Simulation summary

compound, space group, case, functional, remark, result
Cs2ScCl5, P4/mmm, "Zr substituting for Sc, 1 in 4", r2SCAN, -, "a 7.505 angstrom; lattice parameter c 5.054 angstrom; doped-site bond distance d_avg, averaged over the 6 nearest neighbours 2.526 angstrom; lattice volume change on a per-atom basis 0.317 %"
orthorhombic Ba3Mg4Au4, #71, "neutral missing gold atom (next to 3 Ba and 6 Mg), 33-atom supercell", HSE06, -, density of states within about 0.4 eV of the Fermi energy 0.501 states/eV per atom
Ruddlesden-Popper Ba2ZrO4, I4/mmm, "Ga substituting for Zr, 1 in 5", r2SCAN+D3(BJ)-ATM, -, total spin magnetic moment of the cell 0.991 Bohr magnetons; maximum spin magnetic moment on a single atom 0.122 Bohr magnetons
monoclinic Mg2GeSiO6(010) surface, #14, film 5.0 angstroms in thickness, r2SCAN, -, calculated electronic band gap 3.34 eV
MgRuGa, Amm2, -, LDA, -, density of states within about 0.2 eV of the Fermi energy 0.382 states/eV per atom
monoclinic Zn7S6Se, #8, "neutral missing sulfur atom (site 5 of 6), 28-atom cell, chemical potentials of the pure elements", PET-OMAD-S (machine-learned potential), -, formation energy E_f 3.68 eV
tetragonal RbNaSe, #129, -, r2SCAN, -, hole effective mass (harmonic mean over directions) 1.259 m_0
tetragonal MgAg2SnTe4, #82, "silicon substitutional on tin, 1 out of 5", PET-MAD-S 1.6+D3(BJ) (machine-learned potential), -, energy of substitution 0.41 eV
orthorhombic Sc3CoAg2, #65, -, HSE06, -, calculated electronic band gap 0.00 eV
orthorhombic Y2PdAuAl4(010) surface, #38, film 6.5 angstroms in thickness, HSE06, doubtful: it includes the strain energy of another functional's geometry, E_surf 1.57 J m⁻²
Sr2H3B5O11, C2, "neutral H vacancy (2-fold site), 42-atom cell", r2SCAN, -, total spin magnetic moment of the cell 1 Bohr magnetons; maximum spin magnetic moment on a single atom 0.680 Bohr magnetons
WMo10, C2/m, "(100) surface, 4.8 Å film", r2SCAN, -, E_surf 3.20 J m⁻²
tetragonal SrAgTeF, #129, "bismuth substitutional on tellurium, 1 out of 8", WC, doubtful: it includes the strain energy of another functional's geometry, energy of substitution 1.63 eV
Rh2Co, -, "slab cut parallel to the (0001) plane, approx. thickness: 13 Å, orientation: {111} (parent cubic basis), substitution: Ag for outermost Rh", HSE06, doubtful, net spin moment 0.98 μ_B/atom
monoclinic Y2Sc3InN6, #10, "neutral scandium on the yttrium site, 24-atom supercell", HSE06, -, calculated widest DOS gap near the Fermi level E_F 1.609 eV; calculated energy gap between occupied and unoccupied states 1.609 eV
monoclinic CoNi2Se4, #12, -, BEEF-vdW, -, density of states within about 0.2 eV of the Fermi energy 0.625 states/eV per atom
tetragonal ZrRu2Sn, #123, "neutral ruthenium on the tin site, 32-atom supercell", r2SCAN, -, average outward breathing displacement of the defect's nearest neighbours -0.017 angstrom; largest atomic shift in the host crystal 0.095 angstrom
orthorhombic V12Ga3Sn, #47, "neutral vanadium on the gallium site (site 1 of 2), 32-atom cell, chemical potentials of the pure elements", SevenNet-0 (machine-learned potential), -, formation energy E_f 0.63 eV
tetragonal LaRuIrGa2(100) surface, #119, film 8.7 angstroms in thickness, vdW-DF-cx, doubtful: it includes the strain energy of another functional's geometry, E_surf 1.95 J m⁻²
monoclinic Hf5S6Se2Te2, #8, "vanadium substitutional on hafnium (next to 4 S, 1 Se and 1 Te), 1 out of 10", rVV10, doubtful: it relaxed to a cell whose proportions differ from the given one's by over 8%, density of states within about 0.4 eV of the Fermi energy 0.208 states/eV per atom; spin polarization near E_F 50.09 %; total spin magnetic moment of the cell 1.871 Bohr magnetons; maximum spin magnetic moment on a single atom 1.627 Bohr magnetons
orthorhombic GeAs2, #55, "atomically thin sheet, thickness of 2 layers", r2SCAN+D3(BJ)-ATM, -, cleaving energy 0.32 J m⁻²
monoclinic Na3Cu2SbO6, #12, -, HSE12s, not the ground state, calculated widest DOS gap near the Fermi level E_F 4.282 eV; calculated energy gap between occupied and unoccupied states 4.282 eV; maximum spin magnetic moment on a single atom 0.815 Bohr magnetons
cubic Ta4AlS8, #216, -, PBEsol, -, density of states within about 0.4 eV of the Fermi energy 0.428 states/eV per atom; Hill shear modulus 40.03 GPa; Hill Young's modulus E_H 105.6 GPa; elastic stiffness coefficient c11 147.0 GPa; elastic stiffness coefficient c12 72.25 GPa; elastic stiffness coefficient c44 41.90 GPa
monoclinic Ca2Cu3Ga2, #12, "tin substitutional on gallium, 1 out of 8", PET-OMAD-S (machine-learned potential), -, energy of substitution -0.09 eV
TaNb14Mo, P4/mmm, "neutral Nb vacancy (site 4 of 5), 32-atom cell", HSE12s, -, density of states within about 0.4 eV of the Fermi energy 1.048 states/eV per atom
LaSc2NO2, P-3m1, "(11-20) surface, 9.7 Å film", SevenNet-l3i5 (machine-learned potential), -, E_surf 1.03 J m⁻²
TiRh3, Pm-3m, "Re substituting for Ti, 1 in 8", optPBE-vdW, -, density of states within about 0.4 eV of the Fermi energy 0.777 states/eV per atom
orthorhombic RuCo2Ni3Al6, #25, "neutral missing nickel atom (next to 8 Al, 5 Ni and 1 Ru), 24-atom supercell", PBEsol, -, density of states within about 0.4 eV of the Fermi energy 0.452 states/eV per atom; spin polarization near E_F 0.71 %
ScZr3In3, P63/m, "(0001) surface, 4.9 Å film", r2SCAN, -, work function φ 4.05 eV
cubic Cu2In, #227, -, HSE06, doubtful, density of states within about 0.4 eV of the Fermi energy 0.235 states/eV per atom
orthorhombic Sr2CrO3, #71, -, MACE-MPA-0 (machine-learned potential), -, volume per atom 15.7 Å³/atom
tetragonal Ba9Ga4, #87, -, r2SCAN, -, formation energy -0.28 eV/atom